Relaxed structures from a DFT study of these cases:
- interstitial C in VSi2 (P6222)
- a neutral Si vacancy in VSi2 (P6222)
- C trapped at a vacancy of Si in VSi2 (P6222)
- a neutral V vacancy in VSi2 (P6222)
- C trapped at a vacancy of V in VSi2 (P6222)
- C migration by the interstitial mechanism in VSi2 (P6222)

They can include metastable forms, forms that only their symmetry keeps from distorting, and reference structures, such as a clean host or a free molecule. Many lattices were held, and may come from another functional. Learned potentials proposed many of the starting structures, and made any amorphous part.

A supercell (1 C, 108 Si and 54 V atoms), relaxed in r2SCAN:
163
Lattice="0 0 12.6569 13.5951 0 0 -6.7976 11.7737 0" pbc="T T T"
Si 1.351 0.65 0.891
Si 5.446 11.125 0.891
Si 10.213 3.293 1.045
Si -3.415 8.481 1.045
Si 5.647 0.643 1.053
Si 10.117 0.661 1.056
V 12.444 1.922 1.06
V 3.408 1.966 1.055
V 7.924 1.963 1.055
Si 1.16 3.289 1.054
Si 5.689 3.288 1.054
Si -1.166 4.554 1.057
Si 3.371 4.564 1.055
Si 7.896 4.567 1.055
V -3.399 5.887 1.058
V 1.137 5.887 1.052
V 5.661 5.886 1.052
Si -1.098 7.207 1.055
Si 3.427 7.21 1.055
Si 7.965 7.22 1.057
Si 1.109 8.486 1.054
Si 5.638 8.485 1.054
V -1.126 9.81 1.055
V 3.389 9.807 1.055
V -5.644 9.852 1.06
Si -3.319 11.113 1.055
Si 1.151 11.13 1.053
C 0 0 2.11
V 6.798 0 3.162
V 11.355 0.036 3.159
Si 4.528 1.266 3.163
Si 9.052 1.283 3.174
Si 2.268 2.649 3.166
Si 6.791 2.652 3.165
Si 11.284 2.682 3.164
V -0.001 3.935 3.164
V 4.53 3.928 3.167
V 9.059 3.93 3.164
Si -2.266 5.212 3.166
Si 2.267 5.201 3.165
Si 6.794 5.203 3.165
Si 0.003 6.57 3.165
Si 4.531 6.572 3.165
Si 9.064 6.561 3.166
V -2.261 7.843 3.164
V 2.268 7.846 3.167
V 6.799 7.839 3.164
Si -4.486 9.091 3.164
Si 0.007 9.121 3.165
Si 4.529 9.124 3.166
Si -2.254 10.491 3.174
Si 2.27 10.507 3.163
V -4.556 11.736 3.159
Si -0.114 1.496 3.329
Si 6.911 10.278 3.33
Si 3.431 0.632 5.268
Si 7.954 0.639 5.276
Si 12.46 0.624 5.313
V 1.148 1.955 5.291
V 5.659 1.96 5.271
V 10.188 1.965 5.279
Si -1.172 3.3 5.288
Si 3.373 3.285 5.275
Si 7.899 3.288 5.275
Si 1.162 4.561 5.276
Si 5.691 4.565 5.274
Si 10.216 4.566 5.276
V -1.133 5.885 5.277
V 3.399 5.887 5.271
V 7.931 5.888 5.277
Si -3.418 7.208 5.276
Si 1.107 7.209 5.274
Si 5.636 7.212 5.276
Si -1.101 8.486 5.275
Si 3.424 8.488 5.275
Si 7.97 8.473 5.288
V -3.39 9.809 5.279
V 1.139 9.813 5.271
V 5.649 9.819 5.292
Si -1.157 11.135 5.276
Si 3.366 11.142 5.268
Si -5.662 11.15 5.313
Si 1.105 0.642 7.398
Si 5.637 0.637 7.381
Si 10.165 0.638 7.385
V -1.133 1.964 7.383
V 3.399 1.961 7.38
V 7.931 1.963 7.382
Si 1.16 3.292 7.388
Si 5.692 3.286 7.382
Si 10.223 3.289 7.386
Si -1.16 4.567 7.391
Si 3.371 4.563 7.383
Si 7.901 4.562 7.385
V -3.399 5.887 7.386
V 1.133 5.887 7.384
V 5.665 5.887 7.384
Si -1.103 7.212 7.385
Si 3.427 7.21 7.383
Si 7.958 7.206 7.391
Si -3.425 8.485 7.386
Si 1.106 8.487 7.382
Si 5.638 8.482 7.389
V -5.664 9.81 7.383
V -1.133 9.81 7.382
V 3.399 9.813 7.38
Si -3.368 11.136 7.385
Si 1.161 11.136 7.381
Si 5.693 11.132 7.398
V 2.267 0 9.493
V 6.798 0 9.491
V 11.328 0 9.493
Si 0.004 1.277 9.479
Si 4.536 1.279 9.485
Si 9.061 1.276 9.49
Si 6.797 2.65 9.491
Si 2.271 2.65 9.488
Si 11.328 2.651 9.492
V -0.001 3.924 9.496
V 4.532 3.925 9.492
V 9.063 3.924 9.494
Si -2.266 5.2 9.495
Si 2.267 5.201 9.493
Si 6.798 5.201 9.495
Si 0 6.573 9.495
Si 4.531 6.573 9.493
Si 9.064 6.573 9.495
V -2.265 7.85 9.494
V 2.266 7.849 9.492
V 6.799 7.85 9.496
Si -4.53 9.123 9.492
Si 0 9.124 9.491
Si 4.527 9.124 9.488
Si -2.263 10.498 9.491
Si 2.262 10.495 9.485
Si 6.794 10.496 9.479
Si 3.444 0.635 11.588
Si 7.952 0.644 11.6
Si 12.488 0.671 11.563
V 1.119 1.972 11.585
V 5.664 1.961 11.599
V 10.19 1.968 11.597
Si -1.168 3.288 11.609
Si 3.369 3.287 11.601
Si 7.9 3.29 11.602
Si 1.159 4.564 11.601
Si 5.69 4.563 11.602
Si 10.222 4.566 11.601
V -1.131 5.881 11.605
V 3.399 5.887 11.606
V 7.929 5.893 11.605
Si -3.424 7.208 11.601
Si 1.108 7.211 11.602
Si 5.639 7.21 11.601
Si -1.102 8.484 11.602
Si 3.428 8.487 11.601
Si 7.965 8.486 11.609
V -3.392 9.805 11.597
V 1.134 9.813 11.6
V 5.679 9.802 11.585
Si -5.69 11.103 11.563
Si -1.154 11.13 11.6
Si 3.354 11.139 11.589

A supercell (1 C, 108 Si and 54 V atoms), relaxed in r2SCAN:
163
Lattice="0 0 12.6569 13.5951 0 0 -6.7976 11.7737 0" pbc="T T T"
C 1.133 1.962 0.613
Si 3.426 4.588 1.04
V 1.141 5.929 1.044
V 7.922 9.77 1.044
Si 5.638 11.11 1.04
Si 5.62 0.64 1.055
Si 10.165 0.636 1.06
V -0.995 1.967 1.057
V 3.261 1.957 1.057
V 7.93 1.962 1.063
Si 5.696 3.288 1.06
Si 10.241 3.284 1.055
Si -1.147 4.573 1.057
Si 7.904 4.553 1.057
V -3.392 5.877 1.056
V 5.669 5.885 1.051
Si -1.105 7.22 1.058
Si 3.427 7.223 1.052
Si 7.96 7.192 1.055
Si -3.427 8.478 1.058
Si 1.104 8.507 1.055
Si 5.637 8.476 1.052
V -1.14 9.821 1.056
V 3.394 9.813 1.051
Si -3.384 11.126 1.057
Si 1.159 11.145 1.057
Si 1.032 0.337 1.302
Si 1.233 3.587 1.302
V 6.789 0.007 3.161
Si 4.524 1.276 3.166
Si 9.069 1.276 3.167
Si 6.792 2.648 3.167
Si 11.337 2.649 3.166
V 4.532 3.93 3.174
V 9.072 3.917 3.161
Si -2.268 5.204 3.172
Si 2.275 5.241 3.181
Si 6.797 5.2 3.165
Si -0.005 6.592 3.175
Si 4.538 6.576 3.165
Si 9.066 6.566 3.166
V -2.266 7.849 3.169
V 6.799 7.841 3.166
V 2.264 7.857 3.166
Si -4.526 9.106 3.175
Si -0.002 9.132 3.166
Si 4.525 9.122 3.165
Si -2.264 10.494 3.172
Si 2.266 10.498 3.165
Si 6.789 10.458 3.181
V 4.531 11.768 3.174
Si -0.026 1.297 3.272
Si 2.292 2.628 3.272
V -0.022 3.953 3.25
V -4.51 11.745 3.25
Si 3.442 0.635 5.299
Si 7.956 0.638 5.274
Si 12.468 0.622 5.3
V 1.133 1.962 5.321
V 5.67 1.962 5.279
V 10.191 1.962 5.279
Si -1.176 3.289 5.299
Si 3.393 3.303 5.3
Si 7.905 3.287 5.274
Si 1.174 4.574 5.294
Si 5.7 4.564 5.275
Si 10.22 4.563 5.277
V -1.131 5.889 5.283
V 3.406 5.893 5.282
V 7.932 5.884 5.275
Si -3.428 7.21 5.276
Si 1.107 7.22 5.279
Si 5.64 7.21 5.276
Si -1.104 8.488 5.277
Si 3.424 8.488 5.276
Si 7.956 8.478 5.279
V -3.4 9.809 5.283
V 1.131 9.814 5.276
V 5.657 9.806 5.282
Si -5.705 11.124 5.294
Si -1.156 11.135 5.277
Si 3.363 11.134 5.275
Si 1.115 0.623 7.379
Si 5.641 0.637 7.384
Si 10.162 0.635 7.383
V 3.409 1.962 7.375
V 7.931 1.962 7.383
V 12.453 1.962 7.375
Si 1.151 3.302 7.379
Si 5.699 3.289 7.383
Si 10.22 3.287 7.384
Si -1.164 4.57 7.389
Si 3.375 4.573 7.391
Si 7.905 4.562 7.385
V -3.397 5.886 7.385
V 1.133 5.896 7.385
V 5.666 5.886 7.384
Si -1.107 7.216 7.386
Si 3.427 7.217 7.384
Si 7.961 7.207 7.385
Si -3.425 8.482 7.386
Si 1.102 8.491 7.385
Si 5.636 8.481 7.384
V -1.135 9.812 7.385
V 3.397 9.812 7.384
V 7.93 9.802 7.385
Si -3.367 11.128 7.389
Si 1.158 11.137 7.385
Si 5.689 11.125 7.391
Si -0.031 1.258 9.427
Si 2.297 2.666 9.427
V 2.267 0.011 9.483
V 6.796 0.001 9.495
Si 4.54 1.279 9.486
Si 9.063 1.274 9.494
Si 11.321 2.645 9.486
Si 6.798 2.651 9.494
V -0.001 3.913 9.483
V 4.541 3.938 9.485
V 9.065 3.924 9.496
Si -2.266 5.199 9.495
Si 2.269 5.219 9.488
Si 6.802 5.201 9.492
Si -0.003 6.577 9.491
Si 4.535 6.576 9.489
Si 9.065 6.571 9.494
V -2.266 7.849 9.496
V 6.798 7.844 9.489
V 2.265 7.854 9.489
Si -4.528 9.122 9.491
Si -0.001 9.127 9.494
Si 4.528 9.122 9.489
Si -2.266 10.5 9.495
Si 2.261 10.497 9.492
Si 6.795 10.48 9.488
V 4.523 11.761 9.486
V 1.133 1.962 11.437
Si 3.446 0.624 11.58
Si 7.952 0.646 11.604
Si 12.483 0.628 11.564
V 5.667 1.962 11.606
V 10.194 1.963 11.606
Si -1.18 3.3 11.58
Si 3.378 3.297 11.564
Si 7.909 3.279 11.604
Si 1.154 4.604 11.577
Si 5.7 4.557 11.601
Si 10.223 4.564 11.603
V -1.14 5.901 11.601
V 3.404 5.896 11.594
V 7.933 5.88 11.603
Si -3.423 7.207 11.605
Si 1.099 7.231 11.591
Si 5.637 7.208 11.599
Si -1.109 8.491 11.605
Si 3.427 8.491 11.599
Si 7.964 8.467 11.591
V -3.392 9.797 11.601
V 1.13 9.819 11.603
V 5.66 9.803 11.594
Si -5.686 11.095 11.577
Si -1.159 11.134 11.603
Si 3.364 11.141 11.601

A supercell (1 C, 108 Si and 54 V atoms), relaxed in r2SCAN:
163
Lattice="0 0 12.6569 13.5951 0 0 -6.7976 11.7737 0" pbc="T T T"
Si 1.114 0.65 1.05
V -1.14 1.979 1.043
Si 1.16 3.309 1.028
Si 10.187 3.297 1.026
Si -1.234 4.595 0.957
Si 3.37 4.572 1.046
Si 7.883 4.57 1.048
V 1.12 5.904 1.038
V 10.162 5.9 1.032
Si -1.127 7.224 1.038
Si 5.635 0.643 1.056
Si 10.17 0.645 1.055
V 3.394 1.97 1.06
V 7.923 1.968 1.052
Si 5.682 3.292 1.057
V 5.657 5.892 1.053
Si 3.423 7.22 1.052
Si 7.943 7.219 1.052
Si -3.441 8.494 1.052
Si 1.096 8.497 1.05
Si 5.631 8.491 1.059
V -1.14 9.82 1.053
V 3.401 9.819 1.059
V 7.923 9.817 1.059
Si -3.375 11.141 1.066
Si 1.162 11.144 1.054
Si 5.693 11.145 1.067
V -0.079 4.116 3.005
Si -0.013 1.188 3.148
Si 11.271 2.68 3.114
Si -2.315 5.248 3.138
Si 2.269 5.248 3.131
Si -0.012 6.654 3.149
V 2.262 0.008 3.182
V 6.801 0.008 3.166
V 11.345 0.027 3.183
Si 4.543 1.275 3.167
Si 9.056 1.283 3.162
Si 2.297 2.637 3.18
Si 6.792 2.654 3.164
V 4.51 3.926 3.17
V 9.046 3.935 3.153
Si 6.787 5.205 3.161
Si 4.528 6.581 3.165
Si 9.047 6.589 3.158
V 6.791 7.849 3.17
V -2.275 7.875 3.159
V 2.265 7.865 3.158
Si -4.533 9.133 3.169
Si 4.529 9.129 3.169
Si 0 9.158 3.159
Si -2.266 10.503 3.171
Si 2.27 10.506 3.164
Si 6.801 10.464 3.183
C 0.424 2.86 4.218
Si 3.491 0.587 5.29
Si 7.968 0.637 5.276
Si 12.488 0.572 5.326
V 5.678 1.953 5.282
V 10.228 1.962 5.257
Si -1.242 3.317 5.29
Si 3.414 3.264 5.309
Si 7.905 3.282 5.271
Si 1.165 4.595 5.258
Si 5.698 4.555 5.275
Si 10.197 4.582 5.256
V -1.127 5.878 5.258
V 3.389 5.866 5.27
V 7.927 5.881 5.271
Si -3.42 7.205 5.27
Si 1.111 7.221 5.272
Si 5.636 7.199 5.278
Si -1.101 8.484 5.269
Si 3.428 8.479 5.275
Si 7.964 8.465 5.281
V -3.381 9.789 5.282
V 1.142 9.81 5.274
V 5.666 9.79 5.288
Si -5.675 11.069 5.301
Si -1.131 11.119 5.28
Si 3.374 11.125 5.277
V 1.258 1.798 5.434
Si 5.641 0.625 7.39
Si 10.175 0.636 7.385
V -1.123 1.947 7.397
V 3.409 1.942 7.401
V 7.939 1.96 7.381
Si 1.181 3.274 7.411
Si 5.699 3.278 7.388
Si 10.233 3.282 7.373
Si -1.145 4.564 7.39
Si 3.378 4.556 7.393
Si 7.903 4.555 7.38
V 1.138 5.878 7.379
V 5.665 5.877 7.386
V 10.198 5.878 7.38
Si -1.102 7.204 7.375
Si 3.427 7.198 7.384
Si 7.958 7.194 7.388
Si -3.428 8.471 7.388
Si 1.109 8.483 7.384
Si 5.633 8.466 7.392
V -1.128 9.8 7.387
V 3.4 9.802 7.387
V 7.926 9.775 7.407
Si -3.37 11.111 7.402
Si 1.17 11.132 7.386
Si 5.684 11.097 7.414
Si 1.096 0.559 7.483
Si -0.004 1.278 9.52
Si 4.54 1.266 9.505
Si 9.064 1.272 9.491
Si 2.275 2.636 9.506
Si 6.8 2.642 9.492
Si 11.325 2.644 9.484
V 0.004 3.921 9.488
V 4.536 3.919 9.497
V 9.064 3.92 9.483
Si -2.264 5.197 9.482
Si 2.27 5.197 9.492
Si 6.799 5.194 9.492
Si 0.008 6.575 9.479
Si 4.534 6.57 9.494
Si 9.066 6.566 9.49
V -2.26 7.845 9.489
V 2.271 7.849 9.492
V 6.801 7.843 9.498
Si -4.523 9.113 9.503
Si 0.007 9.123 9.492
Si 4.533 9.12 9.501
Si -2.256 10.489 9.499
Si 2.271 10.496 9.495
Si 6.803 10.487 9.514
V -4.518 11.758 9.525
V 0.007 11.769 9.496
V 4.534 11.771 9.502
Si 3.432 0.644 11.617
Si 7.959 0.643 11.602
Si 12.483 0.636 11.612
V 1.132 1.967 11.609
V 5.667 1.966 11.605
V 10.195 1.965 11.594
Si -1.16 3.281 11.577
Si 3.371 3.291 11.604
Si 7.9 3.289 11.596
Si 1.155 4.577 11.59
Si 5.691 4.566 11.602
Si 10.217 4.573 11.582
V -1.14 5.906 11.572
V 3.396 5.892 11.6
V 7.927 5.892 11.599
Si -3.431 7.224 11.593
Si 1.101 7.222 11.592
Si 5.633 7.214 11.605
Si -1.108 8.5 11.597
Si 3.422 8.492 11.605
Si 7.953 8.493 11.606
V -3.4 9.818 11.608
V 1.132 9.819 11.601
V 5.662 9.814 11.614
Si -5.694 11.137 11.615
Si -1.159 11.142 11.604
Si 3.369 11.137 11.605

A supercell (1 C, 108 Si and 54 V atoms), relaxed in r2SCAN:
163
Lattice="0 0 12.6569 13.5951 0 0 -6.7976 11.7737 0" pbc="T T T"
Si 1.21 0.555 1.007
Si 5.675 0.621 1.028
V 3.453 1.937 1.009
Si 1.19 3.29 1.046
Si -1.203 4.612 1.038
V 10.172 5.888 1.035
Si -1.118 7.225 1.045
Si 7.955 7.2 1.043
Si -3.422 8.473 1.034
Si 5.635 8.47 1.05
V -1.11 9.809 1.037
V 7.943 9.772 1.026
Si -3.321 11.105 1.028
Si 10.196 0.645 1.065
V 7.943 1.958 1.054
Si 5.699 3.277 1.051
Si 10.221 3.286 1.062
Si 3.365 4.547 1.074
Si 7.899 4.556 1.051
V 1.106 5.867 1.092
V 5.66 5.88 1.054
Si 3.426 7.205 1.062
Si 1.108 8.489 1.059
V 3.416 9.814 1.057
Si 1.189 11.138 1.051
Si 5.729 11.119 1.065
V -1.044 1.992 1.162
C 0.628 2.588 2.829
Si 4.603 1.198 3.139
Si 0.03 0.879 3.16
Si 9.075 1.277 3.168
Si 2.49 2.453 3.155
Si 6.804 2.643 3.162
Si 11.296 2.691 3.194
V 4.522 3.918 3.162
V 9.053 3.925 3.165
V -0.132 4.211 3.216
Si 6.793 5.193 3.162
Si -2.348 5.266 3.169
Si 2.277 5.265 3.191
Si 4.533 6.569 3.169
Si 9.045 6.569 3.158
Si -0.009 6.709 3.176
V 6.796 7.808 3.162
V -2.27 7.868 3.165
V 2.272 7.865 3.169
Si -4.51 9.088 3.154
Si 4.523 9.108 3.171
Si 0.013 9.169 3.163
Si 6.815 10.301 3.155
Si -2.246 10.46 3.156
Si 2.279 10.498 3.167
V -4.484 11.646 3.152
V 0.02 11.768 3.16
V 4.549 11.762 3.168
V 1.094 1.99 5.152
Si 3.432 0.638 5.254
Si 7.959 0.642 5.275
Si 12.46 0.669 5.286
V 5.656 1.96 5.264
V 10.182 1.972 5.29
Si -1.195 3.318 5.296
Si 3.339 3.308 5.271
Si 7.892 3.287 5.276
Si 1.151 4.608 5.288
Si 5.683 4.562 5.272
Si 10.197 4.573 5.289
V -1.143 5.915 5.278
V 3.406 5.896 5.288
V 7.92 5.887 5.276
Si -3.435 7.213 5.271
Si 1.12 7.234 5.292
Si 5.635 7.211 5.281
Si -1.099 8.498 5.273
Si 3.428 8.494 5.286
Si 7.954 8.478 5.275
V -3.4 9.811 5.268
V 1.138 9.822 5.28
V 5.66 9.812 5.283
Si -5.703 11.127 5.26
Si -1.155 11.137 5.273
Si 3.371 11.142 5.281
Si 5.635 0.641 7.377
Si 10.169 0.643 7.393
Si 1.103 0.657 7.355
V -1.136 1.972 7.391
V 3.393 1.966 7.363
V 7.93 1.964 7.384
Si 1.152 3.277 7.366
Si 5.683 3.283 7.378
Si 10.224 3.292 7.395
Si -1.161 4.577 7.388
Si 3.364 4.564 7.389
Si 7.895 4.562 7.386
V 1.131 5.891 7.388
V 5.659 5.886 7.386
V 10.189 5.893 7.39
Si -1.107 7.221 7.384
Si 3.427 7.217 7.394
Si 7.954 7.212 7.384
Si -3.427 8.491 7.378
Si 1.108 8.498 7.391
Si 5.634 8.49 7.388
V -5.667 9.82 7.372
V -1.131 9.815 7.382
V 3.403 9.818 7.389
Si -3.376 11.142 7.369
Si 1.166 11.142 7.386
Si 5.696 11.147 7.383
V 6.801 0.005 9.487
V 11.336 0.004 9.5
Si 0.006 1.272 9.495
Si 4.528 1.28 9.479
Si 9.069 1.281 9.497
Si 2.26 2.646 9.487
Si 6.796 2.649 9.488
Si 11.335 2.653 9.503
V -0.002 3.924 9.49
V 4.528 3.923 9.492
V 9.06 3.926 9.496
Si -2.265 5.2 9.494
Si 2.262 5.199 9.495
Si 6.791 5.2 9.492
Si 0 6.579 9.493
Si 4.527 6.571 9.498
Si 9.059 6.573 9.489
V 6.794 7.847 9.491
V -2.267 7.852 9.487
V 2.265 7.853 9.499
Si -4.536 9.126 9.479
Si 0.003 9.13 9.492
Si 4.532 9.126 9.498
Si -2.267 10.502 9.479
Si 2.271 10.503 9.498
Si 6.794 10.498 9.484
V -4.534 11.771 9.48
Si 3.433 0.619 11.576
Si 7.965 0.638 11.599
Si 12.5 0.658 11.625
V 1.145 1.957 11.615
V 5.664 1.957 11.595
V 10.203 1.964 11.61
Si -1.147 3.277 11.621
Si 3.366 3.284 11.594
Si 7.902 3.279 11.601
Si 1.151 4.575 11.589
Si 5.688 4.559 11.601
Si 10.228 4.555 11.6
V -1.133 5.888 11.596
V 3.395 5.88 11.613
V 7.931 5.878 11.596
Si -3.423 7.205 11.588
Si 1.11 7.204 11.61
Si 5.637 7.202 11.6
Si -1.101 8.483 11.593
Si 3.429 8.483 11.608
Si 7.963 8.471 11.585
V -3.39 9.797 11.581
V 1.141 9.806 11.604
V 5.668 9.812 11.604
Si -5.686 11.112 11.579
Si -1.15 11.125 11.583
Si 3.384 11.14 11.61

A supercell (1 C, 108 Si and 54 V atoms), relaxed in r2SCAN:
163
Lattice="0 0 12.6569 13.5951 0 0 -6.7976 11.7737 0" pbc="T T T"
Si 1.181 0.606 0.947
V -1.132 1.963 0.938
Si 10.149 3.319 0.947
Si 10.176 0.644 1.043
V 3.403 1.962 1.044
V 7.927 1.964 1.044
Si 1.155 3.281 1.043
Si -1.16 4.552 1.04
Si 5.693 11.147 1.04
Si 5.645 0.64 1.054
Si 5.686 3.285 1.054
Si 3.366 4.561 1.055
Si 7.882 4.569 1.055
V -3.396 5.884 1.056
V 1.132 5.883 1.059
V 5.661 5.888 1.058
Si -1.099 7.208 1.059
Si 3.422 7.211 1.059
Si 7.958 7.213 1.058
Si -3.425 8.486 1.058
Si 1.111 8.488 1.06
Si 5.632 8.491 1.059
V -5.666 9.815 1.056
V -1.128 9.811 1.058
V 3.401 9.815 1.059
Si -3.349 11.13 1.055
Si 1.166 11.139 1.055
Si 0.075 1.227 2.924
Si 11.255 2.697 2.924
V 2.248 0.005 3.157
V 6.807 0.006 3.171
V 11.362 0.1 3.189
Si 4.529 1.273 3.16
Si 9.056 1.29 3.155
Si 2.274 2.636 3.155
Si 6.802 2.652 3.16
V -0.032 3.826 3.188
V 4.524 3.92 3.171
V 9.082 3.92 3.157
Si -2.261 5.196 3.167
Si 2.253 5.188 3.162
Si 6.795 5.205 3.168
Si -0.003 6.562 3.171
Si 4.527 6.576 3.166
Si 9.064 6.572 3.165
V 2.266 7.849 3.175
V 6.796 7.849 3.165
V -2.264 7.85 3.165
Si -4.531 9.127 3.164
Si 0.006 9.123 3.166
Si 4.535 9.137 3.171
Si -2.262 10.494 3.168
Si 2.28 10.511 3.161
Si 6.794 10.502 3.167
C -1.131 1.964 4.222
Si 3.415 0.642 5.268
Si 7.977 0.645 5.277
V 10.3 1.941 5.25
V 1.03 1.985 5.25
V 5.665 1.963 5.264
Si 3.353 3.281 5.277
Si 7.915 3.284 5.268
Si 1.153 4.577 5.283
Si 5.692 4.558 5.273
Si 10.224 4.558 5.272
V -1.138 5.87 5.281
V 3.39 5.882 5.268
V 7.929 5.886 5.274
Si -3.425 7.21 5.274
Si 1.102 7.21 5.279
Si 5.639 7.206 5.271
Si -1.107 8.493 5.271
Si 3.431 8.49 5.278
Si 7.957 8.489 5.274
V -3.397 9.813 5.274
V 1.142 9.817 5.268
V 5.67 9.829 5.281
Si -5.692 11.141 5.271
Si -1.159 11.142 5.273
Si 3.379 11.122 5.284
Si 12.497 0.547 5.516
Si -1.166 3.379 5.516
Si 1.095 0.644 7.4
Si 5.64 0.643 7.38
Si 10.177 0.642 7.396
V 3.396 1.963 7.38
V 7.934 1.962 7.38
Si 1.152 3.284 7.396
Si 5.689 3.282 7.38
Si 10.235 3.282 7.399
Si 3.366 4.56 7.384
Si 7.904 4.557 7.38
V -3.396 5.884 7.383
V 1.134 5.891 7.394
V 5.663 5.883 7.381
Si -1.1 7.233 7.384
Si 3.422 7.206 7.386
Si 7.96 7.21 7.381
Si -3.427 8.489 7.381
Si 1.11 8.494 7.385
Si 5.632 8.466 7.384
V -5.666 9.815 7.382
V -1.131 9.816 7.381
V 3.398 9.808 7.394
Si -3.371 11.143 7.38
Si 1.166 11.139 7.384
V -1.133 1.963 7.501
Si -1.151 4.646 7.494
Si 5.683 11.053 7.493
V 6.797 0.001 9.49
V 11.32 -0.001 9.515
Si 0.013 1.265 9.515
Si 4.532 1.277 9.486
Si 9.054 1.275 9.489
Si 6.798 2.648 9.486
Si 2.276 2.651 9.489
Si 11.317 2.66 9.515
V 0.01 3.926 9.515
V 4.533 3.924 9.49
V 9.058 3.93 9.495
Si -2.286 5.223 9.517
Si 2.267 5.199 9.497
Si 6.796 5.199 9.491
Si 0.002 6.585 9.501
Si 4.531 6.569 9.495
Si 9.059 6.578 9.49
V 2.266 7.85 9.498
V 6.799 7.843 9.495
V -2.267 7.856 9.495
Si -4.527 9.121 9.49
Si 0.001 9.13 9.495
Si 4.53 9.114 9.501
Si -2.264 10.5 9.491
Si 2.265 10.5 9.497
Si 6.818 10.476 9.517
V -4.525 11.769 9.495
Si 3.437 0.635 11.595
Si 7.959 0.637 11.599
Si 12.493 0.622 11.581
V 1.139 1.97 11.581
V 5.665 1.963 11.598
V 10.191 1.955 11.581
Si -1.164 3.303 11.581
Si 3.371 3.288 11.599
Si 7.893 3.29 11.595
Si 1.167 4.571 11.606
Si 5.688 4.565 11.601
Si 10.214 4.591 11.58
V -1.134 5.895 11.601
V 3.399 5.888 11.606
V 7.926 5.892 11.601
Si -3.427 7.217 11.606
Si 1.106 7.21 11.609
Si 5.635 7.211 11.605
Si -1.102 8.488 11.605
Si 3.426 8.488 11.609
Si 7.959 8.482 11.605
V -3.394 9.807 11.601
V 1.133 9.81 11.605
V 5.667 9.804 11.601
Si -5.682 11.108 11.579
Si -1.155 11.134 11.601
Si 3.365 11.128 11.607
